| Compound | Space group | Functional | Formation energy [eV/atom] |
|---|---|---|---|
| YHf₂N₃ | P3̄m1 | MACE-MPA-0 (machine-learned potential) | -1.82 |
| Ti₃Os | Immm | SCAN+rVV10 | -0.53 |
| HfPt₃B | Pm3̄m | MACE-MPA-0 (machine-learned potential) | -0.45 |
| CdHg₄Se₄Te | I4̄m2 | LDA | -0.25 |
| Ba₂LiO₃ | Immm | HSE06 | -1.92 |
| TiCuZnAl | F4̄3m | r²SCAN+SOC | -0.23 |
| Hf₂In₂N | R3̄m | PBEsol | -0.88 |
| Hf₂Zr₄Ni₃Ru₃ | I4/mmm | HSE06 | -0.57 |